Computed values

Crystal & Space group & Theory & Formation energy [eV per atom] \\
\hline
Na₄Ga₃Ge & Pmm2 & r2SCAN meta-GGA & -0.1 \\